formula  space group  system  theory  remark  emission width at 300 K (electron capture at charge +1) [eV]
Hg<sub>2</sub>BeTe<sub>3</sub>  Cmc2<sub>1</sub>  Te self-interstitial (Te<sub>i</sub>)  r2SCAN+rVV10 with HSE06 band edges  -  0.31
Mg<sub>2</sub>GeSe<sub>4</sub>  Pnma  missing Se atom (VSe), 8d site (0.17, 0.52, 0.25)  r2SCAN with HSE06 band edges  further charges may be stable  0.53